Simulation summary

## gaseous SiMe2(OEt)2⁺, doublet, cation of: diethoxydimethylsilane
ωB97X-D3(BJ) results
max. Hirshfeld spin population per Me ligand: 0.61
Hirshfeld spin population on each ethoxo ligand: 0.08

## gaseous InMe3(C2H4)⁺, doublet, cation of: (ethylene)trimethylindium
ωB97X-D3(BJ) results
max. Hirshfeld spin population per Me ligand: 0.79
Hirshfeld spin population on the ethylene ligand: 0.01

## gaseous SnMe3(acac)⁺, doublet, cation of: (acetylacetonato)trimethyltin
ωB97X-D3(BJ) results
max. Hirshfeld spin population per Me ligand: 0.82
Hirshfeld spin population on the acetylacetonato ligand: 0.02

## gaseous SiMe3(OtBu)⁺, doublet, cation of: (tert-butoxy)trimethylsilane
ωB97X-D3(BJ) results
max. Hirshfeld spin population per Me ligand: 0.63
Hirshfeld ρ_spin(OtBu): 0.14

## gaseous SnMe3(NH2)⁻, doublet, anion of: amidotrimethyltin
ωB97X-D3(BJ) results
remark: the ion is at best metastable
max. Hirshfeld spin population per Me ligand: 0.21
sum of Hirshfeld atomic spin populations over the amido ligand: 0.26

## gaseous Nb(O)Me3⁻, doublet, anion of: trimethyloxoniobium
ωB97X-D3(BJ) results
max. Hirshfeld spin population per Me ligand: 0.07

## gaseous SiMe3(NHMe)⁺, doublet, cation of: trimethyl(methylamino)silane
ωB97X-D3(BJ) results
max. Hirshfeld spin population per Me ligand: 0.03
Hirshfeld spin population on the methylamido ligand: 0.90

## gaseous AuMe3(PMe3)⁺, doublet, cation of: trimethyl(trimethylphosphine)gold
ωB97X-D3(BJ) results
max. Hirshfeld spin population per Me ligand: 0.42
Hirshfeld α − β electron population of the P(CH₃)₃ ligand: 0.02

## gaseous ZnMe2(NH3)⁺, doublet, cation of: amminedimethylzinc
ωB97X-D3(BJ) results
max. Hirshfeld spin population per Me ligand: 0.68
net Hirshfeld spin of the NH3 fragment: 0.01

## gaseous SiMe3(OCH2CF3)⁺, doublet, cation of: trimethyl(2,2,2-trifluoroethoxy)silane
ωB97X-D3(BJ) results
max. Hirshfeld spin population per Me ligand: 0.65
Hirshfeld spin population on the 2,2,2-trifluoroethoxo ligand: 0.08

## gaseous SnMe3(OSiMe3)⁻, doublet, anion of: trimethyl(trimethylsiloxo)tin
ωB97X-D3(BJ) results
remark: the ion is at best metastable
max. Hirshfeld spin population per Me ligand: 0.22
Hirshfeld spin population on the trimethylsiloxo ligand: 0.20

## gaseous SnMe3(CH2Ph)⁻, doublet, anion of: (benzyl)trimethyltin
ωB97X-D3(BJ) results
remark: the ion is at best metastable
max. Hirshfeld spin population per Me ligand: 0.21
Hirshfeld spin population on the benzyl ligand: 0.32

## gaseous AlMe3(NCMe)⁺, doublet, cation of: (acetonitrile)trimethylaluminium
ωB97X-D3(BJ) results
max. Hirshfeld spin population per Me ligand: 0.76
Hirshfeld spin population on the acetonitrile ligand: 0.01

## gaseous GaMe2(OEt)⁻, doublet, anion of: ethoxodimethylgallium
ωB97X-D3(BJ) results
remark: the ion is at best metastable
max. Hirshfeld spin population per Me ligand: 0.11
Hirshfeld spin on the OEt group: 0.08

## gaseous SnMe3(GeH3)⁻, doublet, anion of: (germyl)trimethyltin
ωB97X-D3(BJ) results
remark: the ion is at best metastable
max. Hirshfeld spin population per Me ligand: 0.19
Hirshfeld spin population on the germyl ligand: 0.39

## gaseous GeMe2F2⁺, doublet, cation of: difluorodimethylgermane
ωB97X-D3(BJ) results
max. Hirshfeld spin population per Me ligand: 0.64
Hirshfeld spin population per F atom: 0.04

## gaseous ZnMe2(NCMe)⁺, doublet, cation of: (acetonitrile)dimethylzinc
ωB97X-D3(BJ) results
max. Hirshfeld spin population per Me ligand: 0.68
Hirshfeld spin population on the acetonitrile ligand: 0.01

## gaseous AlMe3(SMe2)⁺, doublet, cation of: (dimethyl sulfide)trimethylaluminium
ωB97X-D3(BJ) results
max. Hirshfeld spin population per Me ligand: 0.77
Hirshfeld spin population on the dimethyl sulfide ligand: 0.01

## gaseous AlMe2(acac)⁺, doublet, cation of: (acetylacetonato)dimethylaluminium
ωB97X-D3(BJ) results
max. Hirshfeld spin population per Me ligand: 0.72
Hirshfeld spin population on the acetylacetonato ligand: 0.04

## gaseous GeMe3Br⁺, doublet, cation of: bromotrimethylgermane
ωB97X-D3(BJ) results
max. Hirshfeld spin population per Me ligand: 0.63
Hirshfeld spin density on Br: 0.14